First-principles data

Ba5Au2Sn in I4/mcm by r2SCAN -> rigidity modulus 8.1 GPa, E-modulus 21.9 GPa, Poisson coefficient 0.35, ρ_calc 6.29 g/cm^3, inverse volume compressibility 23.7 GPa, universal elastic anisotropy (A_U) 0.09
Cu₅Sn in C2, #5 by r2SCAN -> rigidity modulus 34.5 GPa, E-modulus 95.5 GPa, Poisson coefficient 0.38, ρ_calc 9.20 g/cm^3, inverse volume compressibility 138 GPa, universal elastic anisotropy (A_U) 2.0
Y₄GaAsS₂ in P2/m, #10 by r2SCAN -> rigidity modulus 49.5 GPa, E-modulus 122 GPa, Poisson coefficient 0.24, ρ_calc 5.03 g/cm^3, inverse volume compressibility 77.5 GPa, universal elastic anisotropy (A_U) 0.73
LaMn₂SiN in Cmcm, #63 by r2SCAN -> rigidity modulus 73.5 GPa, E-modulus 176 GPa, Poisson coefficient 0.20, ρ_calc 6.02 g/cm^3, inverse volume compressibility 96.1 GPa, universal elastic anisotropy (A_U) 0.14
BaCuSb in P6̄m2, #187 by r2SCAN+rVV10 -> rigidity modulus 32.9 GPa, E-modulus 81.3 GPa, Poisson coefficient 0.24, ρ_calc 6.23 g/cm^3, inverse volume compressibility 50.5 GPa, universal elastic anisotropy (A_U) 0.13
InSeF in C2/m, #12 by r2SCAN+rVV10 -> rigidity modulus 11.7 GPa, E-modulus 31.1 GPa, Poisson coefficient 0.33, ρ_calc 5.58 g/cm^3, inverse volume compressibility 19.9 GPa, universal elastic anisotropy (A_U) 12
stannite Cu₂HgSnTe₄ by r2SCAN+rVV10 -> rigidity modulus 20.3 GPa, E-modulus 53.8 GPa, Poisson coefficient 0.33, ρ_calc 6.68 g/cm^3, inverse volume compressibility 51.9 GPa, universal elastic anisotropy (A_U) 0.85 [measured: density 6.76 g/cm³ (stannite, 300 K, X-ray)]
CoSn₃Te in P2₁, #4 by r2SCAN+rVV10 -> rigidity modulus 33.0 GPa, E-modulus 84.5 GPa, Poisson coefficient 0.28, ρ_calc 7.41 g/cm^3, inverse volume compressibility 64.1 GPa, universal elastic anisotropy (A_U) 0.47
Co₅SbO₈ in C2/c, #15 by r2SCAN+U -> rigidity modulus 61.7 GPa, E-modulus 165 GPa, Poisson coefficient 0.33, ρ_calc 5.81 g/cm^3, inverse volume compressibility 165 GPa, universal elastic anisotropy (A_U) 0.65
YAuOTe in Cmme, #67 by r2SCAN -> rigidity modulus 38.5 GPa, E-modulus 100 GPa, Poisson coefficient 0.30, ρ_calc 8.51 g/cm^3, inverse volume compressibility 82.5 GPa, universal elastic anisotropy (A_U) 0.63
ErPt₄In in F4̄3m, #216 by r2SCAN -> rigidity modulus 60.4 GPa, E-modulus 163 GPa, Poisson coefficient 0.35, ρ_calc 16.3 g/cm^3, inverse volume compressibility 183 GPa, universal elastic anisotropy (A_U) 0.59
Sc₆RuGa₂ in P6̄2m, #189 by r2SCAN -> rigidity modulus 37.5 GPa, E-modulus 97.2 GPa, Poisson coefficient 0.30, ρ_calc 4.54 g/cm^3, inverse volume compressibility 80.1 GPa, universal elastic anisotropy (A_U) 1.6
Fe15Rh in Pm-3m by r2SCAN -> rigidity modulus 59.7 GPa, E-modulus 162 GPa, Poisson coefficient 0.35, ρ_calc 8.18 g/cm^3, inverse volume compressibility 183 GPa, universal elastic anisotropy (A_U) 1.2
Fe₄Rh₃ in I4/mmm, #139 by r2SCAN -> rigidity modulus 89.5 GPa, E-modulus 234 GPa, Poisson coefficient 0.31, ρ_calc 9.65 g/cm^3, inverse volume compressibility 204 GPa, universal elastic anisotropy (A_U) 1.1
LaSc₂O₄ in Cmcm, #63 by r2SCAN -> rigidity modulus 88.0 GPa, E-modulus 225 GPa, Poisson coefficient 0.28, ρ_calc 5.46 g/cm^3, inverse volume compressibility 171 GPa, universal elastic anisotropy (A_U) 0.10
TbCu₄Ag in F4̄3m, #216 by r2SCAN -> rigidity modulus 42.2 GPa, E-modulus 113 GPa, Poisson coefficient 0.34, ρ_calc 9.74 g/cm^3, inverse volume compressibility 121 GPa, universal elastic anisotropy (A_U) 0.02
Ho₂Ni₂Al in Immm, #71 by r2SCAN -> rigidity modulus 39.9 GPa, E-modulus 106 GPa, Poisson coefficient 0.32, ρ_calc 8.66 g/cm^3, inverse volume compressibility 99.9 GPa, universal elastic anisotropy (A_U) 0.60
PbTe₃ in P4/mmm, #123 by r2SCAN+rVV10 -> rigidity modulus 13.7 GPa, E-modulus 37.6 GPa, Poisson coefficient 0.37, ρ_calc 7.40 g/cm^3, inverse volume compressibility 49.3 GPa, universal elastic anisotropy (A_U) 16
La₂IrTe in R3m, #160 by r2SCAN+rVV10 -> rigidity modulus 25.7 GPa, E-modulus 68.5 GPa, Poisson coefficient 0.33, ρ_calc 8.22 g/cm^3, inverse volume compressibility 68.0 GPa, universal elastic anisotropy (A_U) 0.13
La₂GaSb₄ in P4̄m2, #115 by r2SCAN+rVV10 -> rigidity modulus 30.9 GPa, E-modulus 78.9 GPa, Poisson coefficient 0.28, ρ_calc 6.82 g/cm^3, inverse volume compressibility 57.0 GPa, universal elastic anisotropy (A_U) 0.91
Ba₂Co₂ClF₇ in P2₁/m, #11 by r2SCAN+U -> rigidity modulus 28.2 GPa, E-modulus 73.8 GPa, Poisson coefficient 0.31, ρ_calc 4.89 g/cm^3, inverse volume compressibility 63.2 GPa, universal elastic anisotropy (A_U) 0.45
Tb(HCO2)3 in R3m by r2SCAN -> rigidity modulus 38.4 GPa, E-modulus 101 GPa, Poisson coefficient 0.32, ρ_calc 3.96 g/cm^3, inverse volume compressibility 92.7 GPa, universal elastic anisotropy (A_U) 0.32
CaAlAsO in P6₃mc, #186 by r2SCAN -> rigidity modulus 46.1 GPa, E-modulus 115 GPa, Poisson coefficient 0.24, ρ_calc 3.54 g/cm^3, inverse volume compressibility 73.5 GPa, universal elastic anisotropy (A_U) 0.06
Sr₅CaMg₆ in Immm, #71 by r2SCAN -> rigidity modulus 12.9 GPa, E-modulus 32.2 GPa, Poisson coefficient 0.25, ρ_calc 2.40 g/cm^3, inverse volume compressibility 21.4 GPa, universal elastic anisotropy (A_U) 2.4